1. BrCs2NO3 (Pnma): r2SCAN+rVV10 shear modulus 7 GPa, Young's modulus 17 GPa
2. O6Sc2W (P4_2/mnm): r2SCAN+U shear modulus 95 GPa, Young's modulus 246 GPa